Formula; Space group; Theory; B_0 [GPa]
Sr3BeO4; R-3c; r2SCAN+rVV10; 98
Ti2TaPbC2; P6_3/mmc; r²SCAN; 163
Ba2Pt2Al; Immm; r²SCAN; 46
HfNi4Zn; F-43m; r²SCAN; 194
PdP2; C2/c; r²SCAN; 121
KLiMgTe2; P2_1/c; r²SCAN; 23
Rb4Nb4SbO6(B2O5)3(BO3); P1; r²SCAN; 37
Li2ZnF4; Fd-3m; GGA-PBEsol; 69